Relaxed structures from a DFT study of these cases:
- C on Si's site with added H near the interface of nitrided SiO2 on the polar faces of 4H-SiC
- C on Si's site near the interface of nitrided SiO2 on the polar faces of 4H-SiC

They can include metastable forms and reference structures, such as a clean host or a free molecule. Learned potentials proposed many of the starting structures, and made any amorphous part.

A periodic cell (C84H4N13O62Si121, charge -1), relaxed in r2SCAN:
284
Lattice="11.0972 0 0 -0.4268 11.089 0 -0.4669 -0.38 26.8402" pbc="T T T"
C 7.987 0.71 0.545
C 2.03 2.069 0.712
C 3.289 7.298 0.695
C 0.21 7.959 0.688
C 10.131 2.949 0.796
C 6.341 6.526 0.757
N 5.008 1.388 0.923
C 1.217 5.069 0.862
N 8.377 8.797 0.888
N 5.409 9.576 0.867
N 2.454 10.261 0.94
N 10.547 10.982 0.897
N 7.097 3.619 0.969
N 4.196 4.296 0.971
N 9.253 5.836 1.005
Si 9.731 1.145 1.312
Si 5.029 7.864 1.287
Si 1.997 8.562 1.335
Si 10.049 9.3 1.301
Si 7.106 10.017 1.261
Si 1.58 0.335 1.365
Si 6.684 1.913 1.355
Si 3.761 2.599 1.365
Si 0.766 3.343 1.426
Si 8.779 4.147 1.434
Si 5.845 4.788 1.44
Si 2.947 5.526 1.429
Si 8.051 7.087 1.407
Si 4.143 10.769 1.367
Si -0.156 6.262 1.469
C 1.583 0.39 3.249
C 9.687 1.145 3.213
C 6.715 1.867 3.242
C 4.997 7.785 3.2
C 1.997 8.509 3.229
C 10.13 9.251 3.211
C 7.133 10.04 3.188
C 3.717 2.603 3.258
C 0.75 3.346 3.29
C 8.834 4.1 3.297
C 5.86 4.84 3.301
C 2.886 5.576 3.293
C -0.116 6.3 3.316
C 7.983 7.069 3.279
C 4.147 10.745 3.251
Si 6.281 0.151 3.886
Si 3.292 0.881 3.896
Si 0.305 1.616 3.888
Si 8.412 2.364 3.894
Si 5.433 3.101 3.901
Si 2.458 3.841 3.915
Si 10.551 4.574 3.923
Si 7.561 5.341 3.926
Si 4.588 6.075 3.909
Si 1.595 6.799 3.912
Si 9.694 7.551 3.91
Si 6.703 8.309 3.868
Si 3.714 9.018 3.87
Si 0.726 9.75 3.879
Si 8.842 10.498 3.852
C 6.283 0.148 5.785
C 3.297 0.885 5.786
C 0.307 1.619 5.774
C 8.419 2.363 5.783
C 5.442 3.107 5.784
C 2.455 3.849 5.793
C 10.552 4.584 5.795
C 7.564 5.339 5.803
C 4.587 6.077 5.792
C 1.592 6.805 5.797
C 9.693 7.552 5.792
C 6.7 8.295 5.774
C 3.716 9.016 5.774
C 0.732 9.749 5.773
C 8.842 10.492 5.755
Si 1.588 0.383 6.407
Si 9.698 1.121 6.4
Si 6.714 1.871 6.422
Si 3.738 2.614 6.41
Si 0.74 3.35 6.405
Si 8.839 4.097 6.41
Si 5.86 4.838 6.425
Si 2.882 5.579 6.419
Si -0.124 6.318 6.413
Si 7.985 7.065 6.428
Si 4.998 7.798 6.427
Si 2.013 8.527 6.43
Si 10.124 9.272 6.42
Si 7.137 10.01 6.418
Si 4.147 10.741 6.422
C 1.594 0.383 8.28
C 9.7 1.115 8.273
C 6.715 1.874 8.306
C 3.748 2.621 8.275
C 0.739 3.358 8.272
C 8.834 4.102 8.277
C 5.858 4.838 8.307
C 2.886 5.583 8.291
C -0.13 6.325 8.283
C 7.989 7.062 8.319
C 4.996 7.794 8.317
C 2.01 8.528 8.322
C 10.129 9.275 8.308
C 7.14 10.005 8.31
C 4.147 10.739 8.314
Si 7.998 0.641 8.945
Si 5.003 1.379 8.945
Si 2.046 2.108 8.875
Si 10.102 2.849 8.868
Si 7.138 3.605 8.94
Si 4.153 4.344 8.946
Si 1.17 5.115 8.885
Si 9.274 5.816 8.94
Si -0.104 -0.093 8.954
Si 6.277 6.564 8.952
Si 3.287 7.302 8.975
Si 0.298 8.036 8.961
Si 8.431 8.788 8.965
Si 5.431 9.511 8.962
Si 2.434 10.251 8.976
C 2.061 2.115 10.706
C 10.095 2.842 10.711
C 1.174 5.134 10.734
C 8.002 0.643 10.837
C 4.999 1.377 10.835
C 7.144 3.606 10.83
C 4.159 4.353 10.843
C 9.274 5.806 10.837
C 6.277 6.564 10.842
C -0.087 -0.09 10.851
C 3.272 7.3 10.888
C 0.283 8.018 10.861
C 8.447 8.791 10.868
C 5.432 9.5 10.859
C 2.424 10.241 10.881
Si 0.746 3.359 11.136
Si 9.732 1.145 11.449
Si 6.708 1.878 11.449
Si 8.875 4.065 11.444
Si 1.617 0.457 11.535
Si 3.712 2.625 11.462
Si 5.871 4.837 11.479
Si 2.851 5.557 11.489
Si -0.119 6.277 11.499
Si 7.994 7.055 11.451
Si 4.983 7.772 11.508
Si 1.952 8.517 11.542
Si 10.174 9.286 11.535
Si 7.146 10.008 11.478
Si 4.14 10.735 11.48
C 0.725 3.408 12.851
C 1.688 0.705 13.336
C 9.764 1.169 13.343
C 6.701 1.882 13.316
C 7.976 7.044 13.312
C 3.755 2.668 13.362
C 8.9 4.042 13.36
C 5.914 4.849 13.389
C 2.838 5.499 13.415
C 4.933 7.747 13.423
C 7.172 10.005 13.365
C 4.139 10.715 13.367
C -0.152 6.23 13.452
C 1.825 8.435 13.462
C 10.244 9.213 13.484
Si 0.421 1.881 13.842
Si 8.43 2.343 13.925
Si 2.23 3.738 13.863
Si -0.374 4.387 13.9
Si 7.653 5.315 13.924
Si 6.275 0.15 13.95
Si 3.332 0.947 13.966
Si 5.449 3.148 13.983
Si 9.654 7.528 13.972
Si 6.687 8.27 13.982
Si 3.607 9.003 13.954
H 0.901 10.313 13.967
Si 8.914 10.538 13.991
Si 4.551 5.973 14.052
Si 1.549 6.66 14.091
C 0.624 9.279 14.158
C 0.767 3.319 15.169
H 6.691 8.251 15.464
O 3.644 0.998 15.609
O 8.403 2.188 15.57
O 7.899 5.39 15.554
O 3.467 8.892 15.581
O 8.584 10.738 15.616
N 6.314 0.405 15.697
O 4.565 5.683 15.699
N 9.43 7.685 15.685
N 0.664 9.175 15.689
N 5.401 3.108 15.753
N 1.65 6.658 15.883
Si 7.937 0.753 16.192
Si 5.061 1.466 16.274
H 0.771 3.272 16.259
Si 2.098 8.333 16.253
Si 8.956 6.228 16.445
Si 5.002 4.485 16.725
O 10.329 5.349 16.707
Si 10.446 8.656 16.673
Si 0.594 6.154 17.175
O -0.013 7.574 17.724
O 7.92 0.872 17.777
O 3.888 3.913 17.813
O 6.086 5.144 17.756
O 8.23 6.671 17.795
O 2.49 8.416 17.8
O 9.815 9.628 17.814
O 4.902 1.508 17.899
Si 6.859 6.312 18.547
O 1.137 5.584 18.625
Si 3.979 2.572 18.729
O 5.971 7.664 18.685
O 0.255 0.625 18.83
O 2.498 1.966 18.958
Si 10.006 10.42 19.198
Si 7.614 0.35 19.26
Si 2.428 8.829 19.336
O 5.997 10.329 19.307
O 2.055 10.402 19.396
Si 1.7 0.724 19.563
Si 5.511 8.823 19.718
O 8.552 10.757 19.755
O 3.92 8.735 19.943
O 7.394 5.801 19.983
Si 0.657 6.345 20.013
O 10.115 6.192 20.123
O 1.405 7.806 20.086
O 7.418 1.683 20.152
O 4.605 2.788 20.203
O -0.391 9.786 20.563
Si 8.784 5.496 20.758
O 8.91 3.866 20.853
O 6.179 8.452 21.139
O 1.391 0.859 21.166
Si 7.907 2.682 21.336
O 1.167 5.637 21.392
Si 5.108 2.601 21.722
Si 0.194 10.661 21.821
O 6.533 3.361 21.888
O 5.415 1.06 22.149
O 8.579 6.093 22.239
O 7.58 10.417 22.153
O 8.64 1.825 22.507
Si 6.586 9.198 22.493
O 3.973 3.118 22.739
O 10.51 0.024 22.773
O 1.254 9.905 22.793
Si 8.956 0.313 23
Si 1.28 5.778 22.99
O 5.306 9.806 23.267
O 2.337 6.917 23.436
O 7.329 8.146 23.424
Si 5.272 0.236 23.535
O 1.822 4.372 23.55
Si 7.726 6.595 23.492
O 6.394 5.69 23.67
O -0.105 6.131 23.737
O 3.712 0.222 23.875
Si 3.178 3.659 24.027
Si 2.024 10.356 24.153
O 8.606 -0.002 24.568
O 4.582 7.314 24.672
O 6.134 0.876 24.771
O 4.194 4.676 24.771
Si 5.288 5.859 24.826
O 8.629 6.546 24.814
Si 2.984 7.52 24.78
O 2.56 9.054 24.923
O 1.495 0.132 25.121
O 2.647 2.528 25.058
Si 10.119 6.057 25.098
O -0.054 2.165 25.205
O 8.272 2.363 25.343
Si 7.596 0.865 25.512
O 9.972 4.473 25.456
Si 1.422 1.654 25.679
Si 9.732 2.914 25.82
O 2.533 6.703 26.116
O -0.29 7.153 26.117
O 6.119 5.873 26.204
H 0.796 4.697 26.612

A periodic cell (C84H4N13O62Si121, charge -1), relaxed in r2SCAN:
284
Lattice="11.0972 0 0 -0.4268 11.089 0 -0.4669 -0.38 26.8402" pbc="T T T"
C 7.984 0.696 0.545
C 2.029 2.056 0.708
C 3.289 7.288 0.695
C 0.21 7.941 0.685
C 10.129 2.937 0.793
C 6.341 6.509 0.757
N 5.006 1.369 0.925
C 1.216 5.052 0.858
N 8.377 8.778 0.888
N 5.408 9.558 0.867
N 2.452 10.242 0.938
N 10.545 10.964 0.894
N 7.096 3.599 0.972
N 4.196 4.276 0.97
N 9.25 5.816 1.006
Si 9.729 1.129 1.308
Si 5.03 7.846 1.287
Si 1.996 8.544 1.338
Si 10.048 9.281 1.298
Si 7.106 9.999 1.259
Si 1.579 0.318 1.359
Si 6.682 1.894 1.359
Si 3.76 2.581 1.365
Si 0.764 3.326 1.425
Si 8.777 4.128 1.437
Si 5.844 4.768 1.44
Si 2.947 5.508 1.423
Si 8.05 7.068 1.408
Si 4.142 10.75 1.366
Si -0.157 6.242 1.466
C 1.582 0.369 3.247
C 9.687 1.124 3.211
C 6.713 1.846 3.246
C 4.999 7.762 3.2
C 1.997 8.487 3.23
C 10.13 9.229 3.209
C 7.133 10.019 3.186
C 3.717 2.58 3.259
C 0.749 3.323 3.289
C 8.835 4.077 3.3
C 5.86 4.817 3.303
C 2.887 5.553 3.289
C -0.115 6.276 3.315
C 7.984 7.046 3.279
C 4.146 10.723 3.25
Si 8.842 10.477 3.85
Si 6.281 0.128 3.885
Si 3.292 0.858 3.897
Si 0.304 1.594 3.888
Si 8.411 2.342 3.895
Si 5.43 3.078 3.906
Si 2.458 3.817 3.914
Si 10.552 4.549 3.926
Si 7.561 5.318 3.928
Si 4.588 6.051 3.909
Si 1.596 6.775 3.91
Si 9.695 7.527 3.909
Si 6.706 8.287 3.865
Si 3.716 8.995 3.869
Si 0.727 9.728 3.877
C 6.283 0.123 5.784
C 3.297 0.857 5.788
C 0.307 1.592 5.777
C 8.418 2.336 5.785
C 5.437 3.078 5.793
C 2.454 3.817 5.794
C 10.556 4.552 5.801
C 7.564 5.311 5.806
C 4.588 6.049 5.793
C 1.596 6.774 5.795
C 9.697 7.522 5.792
C 6.705 8.269 5.769
C 3.721 8.989 5.771
C 0.735 9.721 5.771
C 8.844 10.466 5.753
Si 1.588 0.354 6.405
Si 9.697 1.095 6.402
Si 6.713 1.844 6.425
Si 3.731 2.583 6.421
Si 0.744 3.318 6.415
Si 8.84 4.069 6.413
Si 5.858 4.809 6.43
Si 2.884 5.544 6.417
Si -0.119 6.287 6.413
Si 7.988 7.037 6.427
Si 5.007 7.771 6.421
Si 2.019 8.498 6.423
Si 10.125 9.244 6.416
Si 7.138 9.984 6.415
Si 4.15 10.713 6.422
C 1.592 0.345 8.28
C 9.697 1.089 8.277
C 6.713 1.845 8.31
C 3.735 2.581 8.298
C 0.747 3.316 8.292
C 8.836 4.074 8.281
C 5.856 4.804 8.315
C 2.89 5.537 8.289
C -0.121 6.288 8.281
C 7.994 7.033 8.316
C 5.012 7.763 8.306
C 2.024 8.491 8.312
C 10.131 9.244 8.303
C 7.14 9.979 8.306
C 4.151 10.708 8.315
Si -0.108 -0.123 8.947
Si 7.994 0.612 8.95
Si 2.037 2.051 8.912
Si 10.103 2.823 8.876
Si 7.14 3.576 8.946
Si 1.176 5.076 8.898
Si 9.281 5.79 8.94
Si 3.312 7.252 8.947
Si 0.307 8.002 8.946
Si 5.004 1.348 8.951
Si 4.152 4.302 8.961
Si 6.286 6.53 8.954
Si 8.428 8.762 8.961
Si 5.437 9.479 8.965
Si 2.437 10.218 8.964
C 10.094 2.825 10.717
C -0.112 -0.112 10.842
C 7.992 0.621 10.84
C 4.995 1.346 10.839
C 2.037 2.027 10.778
C 7.147 3.58 10.836
C 1.181 5.085 10.755
C 9.288 5.789 10.835
C 6.295 6.524 10.846
C 3.324 7.227 10.835
C 0.309 7.995 10.832
C 4.154 4.291 10.87
C 8.441 8.771 10.854
C 5.438 9.471 10.865
C 2.428 10.201 10.87
Si 0.737 3.314 11.174
Si 8.876 4.055 11.447
Si 8.012 7.042 11.448
Si 2.027 8.441 11.435
Si 9.707 1.137 11.455
Si 6.701 1.855 11.456
Si 3.694 2.559 11.488
Si 5.872 4.801 11.491
Si 2.862 5.513 11.502
Si -0.103 6.268 11.495
Si 5.012 7.734 11.507
Si 10.165 9.265 11.506
Si 7.152 9.994 11.517
Si 4.145 10.708 11.476
Si 1.565 0.337 11.568
C 0.733 3.335 12.895
C 9.712 1.221 13.329
C 6.667 1.875 13.321
C 8.029 7.067 13.302
C 2.096 8.344 13.271
C 3.641 2.539 13.398
C 8.901 4.058 13.361
C 5.903 4.809 13.405
C 2.848 5.465 13.449
C 5.012 7.709 13.436
C 10.2 9.332 13.382
C 7.162 10.031 13.399
C 4.128 10.701 13.356
C -0.109 6.253 13.45
C 1.43 0.326 13.618
H 1.362 9.092 13.572
Si 0.324 1.852 13.929
Si 8.389 2.364 13.923
Si 2.207 3.71 13.911
Si -0.371 4.395 13.912
Si 7.671 5.338 13.923
Si 9.723 7.625 13.943
Si 3.715 8.966 13.902
Si 6.261 0.14 13.963
Si 5.393 3.094 14.001
Si 6.746 8.286 13.989
Si 3.246 0.792 14.058
Si 4.569 5.956 14.066
Si 1.599 6.721 14.066
Si 9.018 10.608 14.056
C 0.009 10.305 14.36
C 0.714 3.316 15.216
O 7.947 5.448 15.544
H 6.72 8.228 15.47
O 3.38 9.083 15.499
O 8.356 2.207 15.566
N 9.43 7.816 15.646
N 6.269 0.414 15.716
O 3.596 0.94 15.675
O 4.563 5.689 15.715
N 0.486 9.627 15.662
O 8.523 10.75 15.659
N 5.335 3.093 15.769
N 1.606 6.963 15.828
Si 1.942 8.695 16.139
Si 7.891 0.775 16.207
Si 5.015 1.451 16.313
H 0.692 3.305 16.305
Si 8.991 6.34 16.398
O 10.395 5.514 16.646
Si 5.013 4.497 16.74
Si 10.333 8.893 16.651
Si 0.6 6.398 17.123
O -0.024 7.813 17.65
O 6.137 5.164 17.723
O 2.286 8.909 17.7
O 7.878 0.948 17.788
O 8.288 6.716 17.775
O 4.853 1.521 17.937
O 3.918 3.962 17.86
O 9.604 9.706 17.869
Si 6.92 6.33 18.514
O 1.154 5.787 18.552
O 0.388 0.571 18.747
O 6.068 7.698 18.661
Si 3.991 2.625 18.783
O 2.496 2.079 19.071
Si 10.008 10.504 19.204
Si 7.641 0.456 19.29
Si 2.433 9 19.283
O 6.107 10.351 19.341
Si 1.719 0.806 19.645
O 3.958 8.737 19.717
Si 5.556 8.848 19.672
O 2.192 10.551 19.683
O 9.074 -0.032 19.828
O 7.445 5.801 19.946
Si 0.69 6.47 19.982
O 1.441 7.929 20.018
O 10.151 6.259 20.113
O 7.365 1.794 20.156
O 4.663 2.85 20.233
O -0.405 9.817 20.549
Si 8.826 5.541 20.749
O 8.956 3.911 20.891
O 6.084 8.455 21.149
O 1.221 0.969 21.199
Si 7.93 2.736 21.357
O 1.214 5.755 21.353
Si 5.156 2.643 21.751
Si 0.147 10.69 21.825
O 6.571 3.414 21.952
O 7.53 10.423 22.11
O 5.458 1.096 22.164
O 8.58 6.162 22.214
O 8.659 1.822 22.487
Si 6.535 9.212 22.485
O 10.46 -0.057 22.815
O 4.002 3.129 22.76
O 1.257 9.956 22.76
Si 8.913 0.298 22.98
Si 1.299 5.82 22.961
O 5.28 9.835 23.287
O 2.347 6.951 23.442
O 7.3 8.174 23.415
Si 5.262 0.273 23.543
O 1.842 4.398 23.479
Si 7.723 6.63 23.478
O 6.396 5.718 23.667
O -0.093 6.13 23.718
O 3.694 0.277 23.844
Si 3.176 3.687 24.018
Si 2.024 10.39 24.125
O 8.536 -0.015 24.542
O 4.592 7.34 24.694
O 6.097 0.904 24.803
O 4.179 4.712 24.771
Si 5.292 5.879 24.826
O 8.64 6.572 24.79
Si 2.994 7.555 24.784
O 2.578 9.094 24.895
O 1.496 0.149 25.109
O 2.622 2.573 25.055
Si 10.123 6.059 25.077
O -0.061 2.171 25.202
O 8.267 2.354 25.34
O 9.956 4.475 25.442
Si 7.572 0.865 25.513
Si 1.417 1.667 25.673
Si 9.724 2.915 25.815
O 2.524 6.737 26.113
O -0.286 7.139 26.112
O 6.126 5.864 26.204
H 0.789 4.679 26.607

A periodic cell (C84H4N13O62Si121, charge -1), relaxed in r2SCAN:
284
Lattice="11.0972 0 0 -0.4268 11.089 0 -0.4669 -0.38 26.8402" pbc="T T T"
C 7.985 0.706 0.545
C 2.025 2.063 0.722
C 3.285 7.29 0.697
C 0.207 7.952 0.686
C 10.128 2.943 0.801
C 6.337 6.52 0.759
N 5.004 1.383 0.923
C 1.215 5.062 0.867
N 8.373 8.79 0.886
N 5.404 9.57 0.866
N 2.449 10.254 0.942
N 10.543 10.975 0.898
N 7.093 3.614 0.971
N 4.192 4.29 0.974
N 9.249 5.829 1.004
Si 9.728 1.139 1.314
Si 5.025 7.857 1.287
Si 1.994 8.555 1.334
Si 10.045 9.293 1.299
Si 7.102 10.011 1.259
Si 1.576 0.328 1.369
Si 6.679 1.909 1.355
Si 3.757 2.594 1.369
Si 0.763 3.337 1.432
Si 8.775 4.141 1.435
Si 5.84 4.782 1.442
Si 2.943 5.519 1.434
Si 8.047 7.081 1.407
Si 4.138 10.763 1.366
Si -0.159 6.255 1.47
C 9.682 1.14 3.213
C 6.709 1.864 3.242
C 4.992 7.779 3.2
C 1.992 8.502 3.228
C 10.125 9.244 3.208
C 7.128 10.035 3.184
C 4.142 10.739 3.249
C 1.577 0.384 3.251
C 3.712 2.598 3.261
C 0.745 3.34 3.294
C 8.829 4.095 3.298
C 5.854 4.835 3.304
C 2.882 5.569 3.297
C -0.12 6.293 3.317
C 7.978 7.063 3.278
Si 8.836 10.493 3.849
Si 6.277 0.147 3.881
Si 3.287 0.876 3.897
Si 0.299 1.611 3.889
Si 8.405 2.361 3.893
Si 5.426 3.096 3.906
Si 2.453 3.835 3.92
Si 10.546 4.567 3.927
Si 7.555 5.335 3.928
Si 4.582 6.069 3.913
Si 1.59 6.792 3.913
Si 9.688 7.544 3.909
Si 6.698 8.304 3.865
Si 3.71 9.012 3.868
Si 0.721 9.743 3.877
C 8.836 10.488 5.75
C 6.278 0.147 5.777
C 3.291 0.881 5.785
C 0.299 1.615 5.774
C 8.41 2.361 5.781
C 5.431 3.103 5.791
C 2.447 3.842 5.798
C 10.546 4.576 5.8
C 7.555 5.333 5.804
C 4.579 6.072 5.797
C 1.587 6.797 5.797
C 9.686 7.544 5.791
C 6.694 8.291 5.77
C 3.712 9.012 5.771
C 0.727 9.743 5.767
Si 1.581 0.378 6.4
Si 9.688 1.12 6.394
Si 6.706 1.869 6.421
Si 3.727 2.609 6.419
Si 0.734 3.343 6.414
Si 8.832 4.093 6.413
Si 5.85 4.834 6.433
Si 2.874 5.571 6.425
Si -0.13 6.31 6.415
Si 7.977 7.058 6.425
Si 4.994 7.793 6.426
Si 2.008 8.52 6.424
Si 10.117 9.266 6.412
Si 7.129 10.008 6.41
Si 4.145 10.738 6.413
C 1.585 0.374 8.269
C 9.687 1.119 8.264
C 6.706 1.875 8.307
C 3.732 2.615 8.291
C 0.734 3.347 8.286
C 8.825 4.101 8.282
C 5.844 4.835 8.319
C 2.875 5.573 8.299
C -0.135 6.316 8.284
C 7.979 7.056 8.313
C 4.993 7.79 8.314
C 2.007 8.521 8.311
C 10.119 9.27 8.294
C 7.129 10.007 8.298
C 4.147 10.739 8.301
Si -0.118 -0.092 8.929
Si 7.988 0.641 8.937
Si 4.995 1.378 8.944
Si 2.032 2.086 8.899
Si 10.094 2.85 8.872
Si 7.129 3.606 8.944
Si 1.161 5.104 8.901
Si 9.266 5.819 8.941
Si 0.292 8.032 8.949
Si 8.416 8.785 8.948
Si 2.438 10.247 8.947
Si 4.138 4.338 8.963
Si 6.271 6.563 8.962
Si 3.285 7.293 8.972
Si 5.425 9.508 8.956
C 2.035 2.057 10.743
C 10.085 2.853 10.719
C -0.127 -0.074 10.809
C 7.987 0.649 10.832
C 4.991 1.381 10.838
C 7.135 3.614 10.837
C 1.159 5.112 10.762
C 9.268 5.817 10.842
C 0.277 8.018 10.837
C 8.429 8.796 10.827
C 2.454 10.239 10.83
C 4.137 4.34 10.873
C 6.274 6.566 10.861
C 3.27 7.292 10.869
C 5.427 9.5 10.857
Si 0.742 3.328 11.159
Si 9.713 1.155 11.432
Si 6.697 1.886 11.446
Si 8.866 4.08 11.444
Si 1.572 0.309 11.527
Si 3.678 2.599 11.466
Si 5.857 4.84 11.49
Si 2.835 5.571 11.502
Si -0.121 6.295 11.493
Si 8 7.082 11.453
Si 4.968 7.774 11.511
Si 1.945 8.554 11.502
Si 10.172 9.311 11.489
Si 7.144 10.007 11.462
Si 4.143 10.737 11.462
C 0.741 3.316 12.886
C 9.731 1.189 13.334
C 6.685 1.898 13.316
C 8.026 7.112 13.326
C 0.728 9.808 13.251
C 3.658 2.606 13.383
C 8.9 4.067 13.364
C 5.895 4.855 13.407
C 2.8 5.56 13.449
C 4.926 7.762 13.447
C 1.847 8.629 13.374
C 10.28 9.375 13.38
C 7.164 10.022 13.356
C 4.151 10.726 13.357
C 1.568 0.287 13.457
C -0.132 6.267 13.455
Si 6.28 0.164 13.945
Si 0.377 1.797 13.893
Si 8.412 2.372 13.932
Si 2.202 3.758 13.906
Si -0.369 4.382 13.911
Si 7.671 5.365 13.924
Si 3.298 0.851 14.005
Si 5.409 3.132 13.989
Si 9.746 7.657 13.989
Si 6.694 8.295 13.986
Si 3.601 9.035 13.958
Si 8.899 10.561 13.96
Si 4.532 5.992 14.069
Si 1.527 6.83 14.102
C 0.731 3.298 15.206
O 7.944 5.47 15.544
H 6.712 8.285 15.47
O 3.642 0.948 15.639
O 8.391 2.202 15.577
O 3.43 9.012 15.597
O 8.613 10.762 15.604
N 6.325 0.405 15.694
O 4.53 5.678 15.715
N 9.562 7.785 15.723
N 5.369 3.098 15.754
N 1.57 6.852 15.902
H 0.849 10.404 15.964
Si 7.949 0.754 16.196
Si 5.068 1.45 16.284
H 0.713 3.28 16.296
Si 8.999 6.314 16.432
Si 2.157 8.433 16.418
N 0.78 9.485 16.372
Si 4.993 4.483 16.733
O 10.35 5.405 16.705
Si 10.436 8.731 16.891
Si 0.592 6.221 17.211
O 6.101 5.155 17.73
O 7.936 0.852 17.783
O 3.897 3.901 17.831
O 8.225 6.739 17.762
O 4.936 1.501 17.909
O -0.04 7.578 17.872
O 2.743 8.204 17.904
O 9.568 9.555 17.994
Si 6.874 6.327 18.524
O 1.162 5.583 18.626
Si 3.984 2.548 18.731
O 5.968 7.663 18.706
O 0.306 0.511 18.782
O 2.519 1.887 18.901
Si 7.625 0.41 19.292
O 2.105 10.313 19.343
Si 9.965 10.428 19.286
Si 2.532 8.752 19.395
O 6.077 10.318 19.36
Si 1.749 0.628 19.516
Si 5.575 8.815 19.774
O 9.031 -0.092 19.884
O 7.428 5.79 19.941
Si 0.686 6.326 20.03
O 7.336 1.762 20.13
O 10.143 6.178 20.148
O 1.467 7.772 20.143
O 3.994 8.758 20.087
O 4.562 2.776 20.219
O -0.417 9.764 20.62
Si 8.792 5.508 20.765
O 8.897 3.879 20.897
O 1.45 0.797 21.118
O 6.295 8.412 21.161
Si 7.864 2.709 21.346
O 1.185 5.591 21.401
Si 5.081 2.604 21.733
Si 0.209 10.665 21.839
O 6.492 3.39 21.904
O 5.412 1.067 22.154
O 8.554 6.143 22.226
O 7.642 10.381 22.189
O 8.581 1.822 22.503
Si 6.628 9.182 22.524
O 3.938 3.106 22.746
O 10.545 0.121 22.771
O 1.244 9.898 22.823
Si 8.977 0.335 23.007
Si 1.276 5.762 22.999
O 5.317 9.803 23.231
O 2.331 6.906 23.439
Si 5.279 0.225 23.529
Si 7.719 6.592 23.51
O 7.317 8.144 23.509
O 1.805 4.365 23.593
O 6.391 5.679 23.672
O -0.116 6.128 23.727
O 3.721 0.201 23.885
Si 3.167 3.648 24.047
Si 2.031 10.344 24.175
O 8.641 0.018 24.579
O 4.578 7.301 24.671
O 6.148 0.855 24.766
O 4.196 4.66 24.779
Si 5.286 5.847 24.828
O 8.626 6.504 24.825
Si 2.981 7.504 24.784
O 2.562 9.038 24.938
O 1.504 0.119 25.143
O 2.648 2.513 25.075
Si 10.125 6.043 25.099
O -0.057 2.146 25.212
O 8.268 2.371 25.348
Si 7.605 0.865 25.514
O 9.997 4.46 25.46
Si 1.419 1.643 25.692
Si 9.735 2.906 25.826
O 2.532 6.684 26.119
O -0.289 7.146 26.113
O 6.117 5.866 26.207
H 0.796 4.688 26.617
